CSe2 in Pbcn, at 4 GPa by PET-MAD-S 1.6 (machine-learned potential) (remark: doubtful: it includes the strain energy of another functional's geometry) → enthalpy relative to the P42/mnm structure -19.70 meV/atom